Calculated properties

Within revPBE, monoclinic Ga2Al2N3As (space group Cm) is found to have a calculated band gap of 0.00 eV.
manganite (HMnO2) (under 16 GPa) was studied in PBE+U, where its calculated band gap equals 1.29 eV.
Within GW (G0W0@PBE), antiperovskite Ca3SbN (uniaxial strain ε = -1% along [110]) is found to have a calculated band gap of 0.77 eV.
tetragonal PbTiO3 (space group P4mm) (-1% biaxial strain in the (001) plane) was studied in DFT-PBEsol, where its calculated band gap equals 1.67 eV.
Within GW (G0W0@PBE), Ga2Al2P3As (space group Amm2) (+1.8% shear strain between [001] and [010]) is found to have a calculated band gap of 1.95 eV.
monoclinic Ge2Si5 (space group Cm) was studied in DFT-HSE06, where its calculated band gap equals 1.15 eV.
orthorhombic PtPdSi2 (space group Pmc21) ((010) in-plane biaxial strain of +3.6%, no out-of-plane cell relaxation) was studied in DFT-r2SCAN, where its calculated band gap equals 0.00 eV.
orthorhombic W3MoSe8 (space group Pmm2) (under 3 GPa) was studied in PBE+D3(BJ), where its calculated band gap equals 0.65 eV.